transition-state theory on optB88-vdW//r²SCAN+rVV10 gives the reaction O-[C6H15Si]* + Hf(NMe2)4 → O-Hf(NMe2)3* + [C6H15Si]NMe2 (Hf(NMe2)4 = tetrakis(dimethylamido)hafnium) at a full inhibitor layer of butyl(dimethylamino)dimethylsilane (bound by SiMe2(nBu)(NMe2) + H* → SiC6H15* + C2H7N; 2.5 per nm²), less one molecule per cell, on amorphous HfO2 film surface with an areal OH density of 6.7/nm² (in-plane cell area 1.19 nm², pressure of the gas 10 Pa) (remark: not checked against measurements; from a constrained structure, not a true saddle; one patch of a glass that a learned potential made; other bonds change too; with estimated vibrations) a log10(r_net / s⁻¹) per site at 150 °C, competing reactions neglected of -20.2, a log10(r_net / s⁻¹) per site at 250 °C, competing reactions neglected of -17.6 and a log10(r_net / s⁻¹) per site at 350 °C, competing reactions neglected of -15.9.